Simulation summary

Zr₄ZnIn (C2/m), (100)-oriented surface, 14.6 Å thin film / HSE06 / work function: 3.69 eV